| Crystal | Space group | System | Method | Separation between nickel and its 7th closest neighboring oxygen atom [Å] | Ni–O stretching force constant for the 7th nearest O atom [eV/Å²] |
|---|---|---|---|---|---|
| monoclinic HfO2 | P21/c | Ni on Hf's site, charge -2, 2 unpaired electrons | HSE06 | 2.69 | -0.8 |